Task: estimate the r2SCAN result for the Oᵢ–Zr_In pair in c-indium oxide (charge -1, on the In site with 6 O at 2.13 to 2.23 Å, atom: Zr with 7 O at 2.02 to 2.37 Å, part of the defect).
Answer: Bader charge of Zr (ground state) 2.64 e